{"formula": "Sr5PtIn2", "sg": "Pbam", "xc": "r2SCAN", "magnetisation [T]": 0.024, "spin polarisation at Fermi level [%]": -9}
{"formula": "Cs2KPuBr6", "sg": "Fm-3m", "xc": "r2SCAN+U", "magnetisation [T]": 0.14}
{"formula": "Mn2VTe4", "sg": "C2/m", "xc": "r2SCAN", "magnetisation [T]": 0.72, "spin polarisation at Fermi level [%]": 97}
{"formula": "SrTa2F11", "sg": "Ibam", "xc": "r2SCAN", "magnetisation [T]": 0.054, "spin polarisation at Fermi level [%]": 100}
{"formula": "Fr2IrF6", "sg": "I4/mmm", "xc": "r2SCAN", "magnetisation [T]": 0.059}
{"formula": "Sr6Mn2RuO12", "sg": "C2/m", "xc": "r2SCAN+U", "magnetisation [T]": 0.17, "spin polarisation at Fermi level [%]": 100}
{"formula": "Mg2Co5SnB2", "sg": "P4/mbm", "xc": "r2SCAN", "magnetisation [T]": 0.006, "spin polarisation at Fermi level [%]": -19}
{"formula": "Li3ScCd4", "sg": "P4/mmm", "xc": "r2SCAN", "magnetisation [T]": 0.032, "spin polarisation at Fermi level [%]": 15}